Relaxed structures from a DFT study of N on O's site near the interface of Al2O3 on Al0.25Ga0.75N(0001)

They can include metastable forms and reference structures, such as a clean host or a free molecule. Learned potentials proposed many of the starting structures, and made any amorphous part.

A periodic cell (Al142Ga112H8N151O157, charge +3), relaxed in HSE06:
570
Lattice="11.037 11.47 0 -11.92 11.47 0 -0.3357 -0.4538 23.5157" pbc="T T T"
N -8.434 12.344 0.032
N 3.041 12.357 0.013
N -6.359 14.648 0.041
N 5.124 14.65 0.04
N 2.515 3.998 0.13
N -0.542 4.794 0.126
N -3.655 5.494 0.066
N 0.792 10.089 0.062
N 2.079 15.47 0.126
N -4.093 16.955 0.077
N 0.354 21.546 0.075
N 0.35 1.678 0.207
N 4.704 6.29 0.204
N -4.574 8.589 0.188
N 6.913 8.59 0.193
N -0.095 13.149 0.212
N -3.207 13.863 0.171
N 8.273 13.87 0.158
N -0.978 16.253 0.153
N 4.249 17.756 0.212
N 1.725 7.08 0.283
N -1.453 7.841 0.33
N -7.541 9.321 0.265
N 3.94 9.33 0.257
N -2.378 10.916 0.339
N 9.111 10.918 0.337
N -5.395 11.63 0.328
N 6.087 11.633 0.322
N 1.281 18.545 0.301
N -1.893 19.31 0.343
Al -6.756 12.922 0.742
Al 4.724 12.928 0.73
Ga -9.746 13.646 0.733
Ga 1.732 13.646 0.73
Ga -4.584 15.179 0.705
Ga 6.897 15.19 0.693
Ga -1.01 3.003 0.758
Ga 4.302 4.466 0.775
Ga 1.207 5.257 0.813
Ga -1.925 5.999 0.812
Ga -4.955 6.761 0.785
Ga -8.918 10.616 0.778
Ga 2.555 10.624 0.76
Ga -0.533 11.333 0.812
Ga -1.454 14.46 0.779
Ga 3.87 15.93 0.78
Ga 0.777 16.72 0.831
Ga -2.361 17.466 0.83
Ga -5.395 18.235 0.791
Ga -0.968 22.808 0.816
Al 3.474 7.575 0.851
Ga 0.343 8.35 0.853
Ga -2.826 9.086 0.906
Ga 8.655 9.095 0.914
Al -5.823 9.832 0.872
Al 5.657 9.837 0.867
Al -3.648 12.18 0.896
Al 7.834 12.19 0.886
Al 3.033 19.039 0.866
Ga -0.097 19.814 0.873
N -0.971 2.97 2.708
N 4.308 4.492 2.73
N -4.969 6.798 2.74
N 6.514 6.798 2.742
N 3.391 7.56 2.736
N -8.934 10.666 2.732
N 2.542 10.67 2.72
N -6.756 12.866 2.679
N 4.721 12.865 2.674
N -9.773 13.639 2.704
N 1.703 13.639 2.705
N -1.414 14.436 2.725
N -4.533 15.196 2.696
N 6.946 15.197 2.69
N 3.865 15.959 2.735
N 2.948 19.029 2.749
N 1.23 5.303 2.762
N -1.879 6.013 2.765
N 0.383 8.307 2.793
N -2.766 9.088 2.82
N 8.717 9.09 2.827
N -5.829 9.89 2.756
N 5.653 9.891 2.751
N -0.539 11.369 2.754
N 10.944 11.37 2.756
N -3.688 12.151 2.771
N 7.793 12.154 2.763
N 0.79 16.77 2.777
N -2.319 17.482 2.779
N -0.057 19.775 2.809
Ga 2.539 3.978 3.344
Ga 3.859 9.368 3.343
Al -5.426 11.651 3.344
Al 6.054 11.655 3.335
Al -8.484 12.402 3.34
Al 2.994 12.401 3.336
Ga -6.292 14.664 3.325
Ga 5.19 14.663 3.323
Ga 0.359 1.701 3.353
Ga -0.539 4.749 3.379
Ga -3.657 5.504 3.359
Ga 4.743 6.285 3.355
Al 1.672 7.046 3.373
Ga -1.42 7.805 3.381
Ga -4.535 8.577 3.409
Ga 6.943 8.58 3.409
Ga -7.616 9.364 3.356
Ga 0.8 10.114 3.395
Ga -2.323 10.886 3.394
Ga 9.157 10.894 3.392
Ga -0.082 13.162 3.361
Ga -3.196 13.941 3.361
Ga 8.286 13.949 3.351
Ga 2.102 15.442 3.353
Ga -0.979 16.213 3.39
Ga -4.101 16.972 3.365
Ga 4.304 17.751 3.361
Al 1.235 18.513 3.387
Ga -1.859 19.277 3.39
Ga 0.361 21.586 3.405
N -5.403 11.649 5.245
N 6.079 11.651 5.237
N 0.313 1.728 5.311
N -2.697 2.481 5.311
N 2.543 3.98 5.296
N -0.554 4.711 5.339
N -3.671 5.546 5.313
N -6.688 6.314 5.32
N 4.793 6.317 5.315
N 1.66 7.037 5.272
N -1.448 7.84 5.333
N -7.641 9.386 5.307
N 3.837 9.39 5.295
N 0.822 10.127 5.341
N -2.309 10.839 5.347
N 9.173 10.845 5.345
N -8.514 12.372 5.257
N 2.961 12.369 5.257
N -0.129 13.191 5.321
N -3.143 13.947 5.321
N -6.277 14.686 5.282
N 5.201 14.687 5.283
N 2.101 15.446 5.307
N -4.113 17.016 5.321
N 1.223 18.505 5.287
N -1.883 19.31 5.345
N -4.493 8.563 5.36
N 6.987 8.564 5.362
N -10.652 10.13 5.351
N -0.995 16.176 5.353
Ga -0.087 -0.071 5.949
Ga 2.099 2.198 5.938
Al -0.976 2.965 5.938
Ga -4.063 3.737 5.911
Ga 4.317 4.506 5.884
Ga 1.219 5.256 5.942
Ga -1.876 6.029 5.917
Al -4.949 6.807 5.909
Al 6.527 6.809 5.91
Ga -8.049 7.583 5.919
Ga 3.422 7.586 5.903
Ga 0.342 8.329 5.929
Al -2.746 9.086 5.928
Al 8.735 9.094 5.918
Ga -5.847 9.868 5.912
Ga 5.627 9.873 5.902
Al -8.923 10.638 5.92
Al 2.547 10.632 5.915
Ga -3.637 12.147 5.92
Ga 7.843 12.158 5.912
Ga -6.744 12.902 5.9
Ga 4.734 12.901 5.891
Ga 1.655 13.663 5.945
Al -1.419 14.424 5.943
Ga -4.509 15.204 5.914
Ga 3.877 15.976 5.894
Ga 0.782 16.722 5.946
Ga -2.318 17.497 5.913
Ga -0.089 19.801 5.935
Ga -0.534 11.385 5.957
N 4.276 4.496 7.829
N -4.941 6.811 7.799
N 6.536 6.814 7.81
N -2.725 9.104 7.829
N 8.764 9.113 7.821
N -8.897 10.622 7.823
N 2.568 10.607 7.819
N 4.727 12.918 7.846
N 3.828 15.968 7.843
N -0.046 -0.033 7.911
N 2.07 2.238 7.919
N -0.974 2.916 7.852
N -4.035 3.706 7.867
N 1.254 5.23 7.922
N -1.858 6.017 7.861
N -8.044 7.626 7.88
N 3.429 7.628 7.859
N 0.347 8.32 7.88
N -5.89 9.879 7.862
N 5.589 9.882 7.855
N -0.498 11.418 7.918
N -3.634 12.176 7.881
N 7.849 12.185 7.875
N -6.75 12.927 7.856
N 1.624 13.704 7.934
N -1.421 14.374 7.862
N -4.478 15.18 7.874
N 0.811 16.698 7.934
N -2.297 17.488 7.866
N -0.078 19.793 7.897
Al -2.721 2.459 8.449
Ga -6.711 6.302 8.407
Ga 4.742 6.3 8.385
Ga -4.514 8.622 8.432
Ga 6.971 8.638 8.408
Al -3.177 13.916 8.447
Ga -6.286 14.714 8.439
Ga 5.195 14.707 8.424
Ga -4.073 16.995 8.447
Al 0.343 1.712 8.523
Al 2.576 3.979 8.471
Ga -0.567 4.728 8.497
Ga -3.632 5.528 8.46
Ga 1.673 7.057 8.49
Ga -1.42 7.798 8.497
Al -7.615 9.387 8.463
Al 3.859 9.38 8.453
Ga -10.653 10.12 8.505
Ga 0.81 10.095 8.525
Ga -2.284 10.889 8.495
Ga 9.207 10.91 8.47
Ga -5.416 11.664 8.492
Ga 6.07 11.667 8.485
Ga -8.513 12.407 8.504
Ga 2.967 12.387 8.486
Al -0.106 13.154 8.524
Al 2.132 15.449 8.483
Ga -1.006 16.184 8.474
Ga 1.248 18.516 8.504
Ga -1.855 19.276 8.463
N -2.685 2.477 10.337
N -6.7 6.281 10.331
N 4.751 6.28 10.311
N -3.157 13.937 10.334
N 2.664 3.994 10.389
N -3.661 5.541 10.413
N -1.415 7.767 10.448
N -4.535 8.703 10.371
N 6.973 8.721 10.358
N -7.62 9.424 10.366
N 3.867 9.41 10.356
N 9.247 10.914 10.427
N 5.174 14.739 10.364
N -6.291 14.761 10.389
N 2.197 15.472 10.427
N -4.092 17.028 10.434
N -1.839 19.247 10.437
N 0.329 1.717 10.48
N -0.596 4.711 10.475
N 1.687 7.033 10.467
N 0.857 10.046 10.498
N -10.605 10.085 10.476
N -2.262 10.894 10.451
N -5.456 11.679 10.455
N 6.041 11.675 10.452
N -8.53 12.386 10.483
N 2.95 12.354 10.463
N -0.125 13.152 10.48
N -1.056 16.162 10.465
N 1.257 18.483 10.511
Ga 6.476 6.885 10.846
Ga -4.059 3.721 10.905
Ga 1.238 5.208 10.886
Ga -7.96 7.606 10.95
Ga 3.476 7.598 10.947
Ga 8.791 9.151 10.938
Ga -4.495 15.194 10.924
Ga 0.761 16.662 10.923
Al -1.006 2.951 11.037
Al 4.388 4.568 10.983
Ga -4.962 6.873 10.951
Ga -2.727 9.112 10.992
Al -5.875 9.914 10.979
Al 5.6 9.917 10.971
Ga 7.855 12.175 11.044
Ga -6.771 12.997 11.021
Ga 4.708 12.979 10.998
Ga 1.667 13.681 10.999
Al -1.476 14.376 10.995
Al 3.964 16.033 10.966
Ga 2.107 2.252 11.061
Ga 0.34 8.257 11.134
Al -8.9 10.629 11.104
Al 2.563 10.596 11.094
Ga -11.946 11.349 11.126
Ga -3.644 12.153 11.06
Ga -2.354 17.498 11.072
Ga -0.07 19.777 11.055
Ga -1.935 6.019 11.163
Ga -0.496 11.281 11.173
O 6.471 7.368 12.619
H -3.666 12.201 12.601
H 7.903 12.166 12.586
O 1.182 4.994 12.723
O -4.876 7.348 12.723
O -6.124 9.922 12.727
O 5.32 9.901 12.719
O 6.93 14.819 12.74
O 4.349 16.216 12.732
O -7.578 7.494 12.757
O 3.798 7.468 12.77
O -2.401 8.961 12.816
O 4.351 13.468 12.827
O -1.505 14.368 12.816
O -4.491 14.963 12.795
O -7.182 16.233 12.762
O 0.408 16.487 12.811
O -2.783 20.451 12.819
O -1.039 2.971 12.87
O -8.852 10.835 12.907
O 2.6 10.784 12.895
O -7.094 13.531 12.858
O 1.932 2.438 13.005
O -2.472 6.115 13.001
O 0.245 7.878 13.048
O -0.238 10.739 12.993
O -11.665 10.86 12.959
O 1.505 13.887 12.951
O -0.138 19.494 12.967
O -2.954 17.738 13.218
Al -3.919 19.228 13.303
Al -3.312 7.648 13.547
Al 0.101 14.84 13.541
Al 5.22 8.288 13.642
Al 5.296 14.835 13.604
Al -6.155 14.902 13.638
Al -2.684 2.839 13.742
Al 0.539 3.568 13.677
Al -6.131 8.322 13.692
Al 3.662 17.515 13.746
Al 0.543 18.025 13.655
Al 3.968 6.027 13.789
Al 0.837 6.373 13.785
Al 4.168 10.75 13.837
Al -7.277 10.754 13.829
Al -3.097 14.383 13.813
Al -1.195 20.838 13.836
Al -0.897 9.183 13.931
Al 2.956 13.593 13.948
Al -8.516 13.665 13.972
Al 1.163 11.135 14.169
Al -10.271 11.266 14.184
O 2.041 17.631 14.534
O -0.367 5.352 14.59
O 8.28 12.73 14.626
O -3.159 12.792 14.628
O 2.412 6.152 14.67
O 7.075 8.498 14.693
O -4.5 8.576 14.744
Al -2.151 5.703 14.786
O -6.338 11.904 14.81
O 5.133 11.862 14.814
O 3.714 14.978 14.819
O -6.358 6.802 14.914
O 5.135 6.784 14.857
O -7.237 9.323 14.865
O 4.271 9.305 14.869
O -7.65 14.985 14.898
Al -2.817 17.243 14.93
O -2.452 3.95 15.045
O -1.883 7.606 14.984
O 2.702 12.135 14.967
O -8.78 12.206 14.993
O 0.051 12.321 15.026
O -2.416 15.532 15.017
O 0.459 0.825 15.09
O 0.758 9.664 15.128
O 9.55 10.142 15.094
O -1.979 10.201 15.099
O -5.017 14.439 15.084
O 6.262 14.371 15.077
N -0.645 17.768 15.119
O 0.334 21.203 15.105
Al -1.697 11.91 15.218
Al 9.754 11.907 15.277
O 0.205 14.905 15.286
O -1.633 18.795 15.28
O 0.868 3.371 15.416
Al -4.81 12.535 15.425
Al 6.626 12.559 15.427
O -3.962 5.852 15.521
O -4.465 17.181 15.661
Al -3.444 9.539 15.826
Al 8.054 9.541 15.808
Al 6.506 7.219 15.965
Al -4.951 7.254 16.007
Al -3.986 4.142 16.171
Al -0.963 15.952 16.205
Al -0.133 4.754 16.328
Al 1.906 17.817 16.281
Al 2.323 6.362 16.433
O -4.193 11.012 16.385
O 7.3 10.974 16.396
Al -7.382 12.24 16.356
Al 4.099 12.221 16.356
Al -4.632 15.532 16.436
O 0.09 17.566 16.351
Al 0.552 1.952 16.583
Al -7.476 9.022 16.551
Al 4.04 9.031 16.566
Al 0.115 13.38 16.556
Al 3.877 15.328 16.56
O 2.525 8.106 16.719
Al -7.653 15.321 16.653
O 1.985 19.547 16.674
O -1.16 1.267 16.8
O -1.75 5.69 16.814
Al 0.986 9.111 16.775
O -1.586 12.722 16.758
O -3.797 19.555 16.817
Al 0.531 20.684 16.775
O 0.702 6.18 16.857
Al -1.826 7.471 16.906
O -3.493 8.175 16.97
O -5.724 12.841 17.01
O 5.736 12.787 17.025
O -2.247 17.128 16.957
O 3.372 13.73 17.125
O -6.192 7.944 17.203
O 5.359 7.941 17.2
O -8.114 13.712 17.178
O 5.445 15.892 17.207
O 2.694 16.571 17.203
Al -2.193 18.904 17.166
O 3.222 5.127 17.306
O -0.679 8.788 17.295
O -7.533 10.666 17.281
O 3.966 10.662 17.292
O -6.095 15.835 17.375
O -1.073 20.254 17.415
O -0.223 3.418 17.548
O -0.656 14.845 17.545
O -3.012 3.703 17.658
O -3.419 15.095 17.661
Al -1.883 2.392 17.946
Al -4.763 11.736 17.915
Al 6.734 11.731 17.923
O -10.426 12.807 18.034
O 1.058 12.784 17.979
Al -2.307 13.762 17.969
O -9.916 9.831 18.369
O 1.566 9.802 18.359
Al -2.42 5.248 18.554
O -3.429 12.523 18.649
O 8.04 12.57 18.639
Al -2.866 16.631 18.655
Al 2.843 13.706 18.823
O -1.763 7.134 18.854
Al -6.431 7.573 18.926
Al 5.067 7.585 18.941
Al -8.683 13.696 18.86
Al -1.213 9.191 18.978
Al 5.424 16.012 19.035
O -2.205 18.575 18.965
O -5.593 10.695 19.07
O 5.9 10.697 19.084
Al -10.394 11.402 19.145
Al 1.071 11.378 19.1
Al -1.621 20.742 19.089
O 2.08 3.601 19.22
O -7.77 8.716 19.207
O 3.741 8.73 19.226
O -2.808 10.004 19.23
O 8.669 10.01 19.191
Al -7.412 10.558 19.217
Al 4.077 10.57 19.217
O -0.642 10.909 19.183
O 1.646 15.056 19.191
Al -6.104 16.011 19.231
Al 2.443 16.687 19.23
O 4.151 17.377 19.227
O 1.154 18.02 19.202
Al 0.25 3.383 19.344
Al 2.882 5.233 19.273
O 4.607 5.935 19.323
O -1.077 22.432 19.254
O 1.66 6.571 19.355
Al -0.174 14.809 19.356
O -0.956 2.091 19.486
O -0.856 4.859 19.478
Al 1.934 8.371 19.528
O -8.537 11.981 19.486
O 2.948 11.996 19.459
O -1.371 13.503 19.488
O 4.33 14.663 19.52
O -1.27 16.298 19.494
Al 1.486 19.834 19.513
O -3.981 5.124 19.561
Al -2.087 11.816 19.598
Al 9.387 11.899 19.584
O -7.185 14.631 19.596
O -4.405 16.542 19.597
Al -0.207 6.58 19.7
Al -4.389 9.594 19.729
Al 7.101 9.611 19.748
O -5.017 8.008 19.799
O 6.501 8.01 19.793
Al -0.648 18.032 19.779
O 0.109 8.431 19.962
O -0.313 19.891 20.002
O -10.327 11.087 21.045
O 1.134 11.124 21.012
O 0.519 3.54 21.221
O 3.019 5.036 21.187
O -7.51 10.5 21.184
O 3.97 10.528 21.178
O -5.217 13.491 21.235
O 6.258 13.482 21.219
O 0.094 14.991 21.225
O 2.552 16.539 21.151
O -9.421 8.532 21.336
O 2.046 8.592 21.339
O -2.655 11.984 21.307
O 8.819 11.995 21.296
O 2.947 13.681 21.417
Al 4.771 14.326 21.433
O -6.15 16.155 21.379
O 5.311 16.157 21.408
O -2.567 3.774 21.476
Al -3.918 5.045 21.514
O -0.69 6.284 21.457
O -4.271 9.665 21.497
O 7.226 9.665 21.507
O -8.562 13.649 21.451
Al -6.731 14.291 21.473
O -2.987 15.226 21.491
O -1.127 17.73 21.499
O -3.484 6.839 21.6
O -6.677 7.541 21.585
O 4.814 7.564 21.592
O -1.477 9.191 21.626
Al 0.461 9.516 21.629
Al -8.746 11.822 21.58
Al 2.727 11.846 21.552
Al -4.341 16.496 21.572
O -3.921 18.295 21.611
O -1.922 20.654 21.603
Al -0.912 4.468 21.736
Al 0.05 20.961 21.662
Al 2.209 3.55 21.768
Al -4.877 7.981 21.761
Al 6.612 7.984 21.77
Al -3.605 13.495 21.798
Al 7.869 13.517 21.784
Al 1.787 15.031 21.765
Al -1.335 15.904 21.779
Al 4.439 5.821 21.858
Al -7.816 8.902 21.922
Al 3.66 8.928 21.912
Al 3.989 17.277 21.869
Al -1.874 7.455 22.021
Al -2.758 10.377 22.04
Al 8.734 10.395 22.039
Al -2.32 18.921 22.04
H 0.008 1.203 22.703
H -0.441 12.675 22.708
H 1.358 6.648 22.78
H -5.698 11.151 22.82
H 5.779 11.161 22.814
H 0.922 18.114 22.799
